First-principles data

FePtNiCu (space group I-4m2)
functional: DFT-PBEsol
density: 12.73 g/cm3
mean nearest-neighbor separation: 2.566 angstrom
unit cell dimension a: 3.700 angstrom
lattice parameter c: 7.111 angstrom
avg. NN distance at the Ni site (12 neighbors): 2.583 angstrom